Calculated properties

Formula; Symmetry; Method; per-atom electron population of the occupied Sn(5s) states; Barycentre of the filled part of the Sn 5s band referenced to the Fermi energy [eV]; per-atom electron population of the occupied Sn(5p) states; Barycentre of the filled part of the Sn 5p band referenced to the Fermi energy [eV]
Y2Pt4Al3Sn; P-4m2; r2SCAN meta-GGA; 1.2; -8.45; 2.9; -3.91